First-principles data

formula; space group; case; functional; remark; net spin moment of the cell [μB]; largest spin moment on one atom [μB]
ordered Mg0.5Zn0.5O; P3m1; Mn-for-Zn substitution (site 3 of 3), 11.1% Mn; DFT-r2SCAN; -; 5; 3.959
BaO2; Immm; neutral Ba vacancy, under -1.6% of biaxial strain in the (100) plane, 24-atom cell; DFT-PBE; -; 2; 0.205
CdMnTi2O6; Pc; neutral vacancy on the Ti sublattice (site 2 of 2), 40-atom cell; DFT-PBEsol; not the ground state; 16; 3.110
altaite (PbTe); -; In-for-Pb substitution, 1 in 16; DFT-HSE06; -; 1; 0.223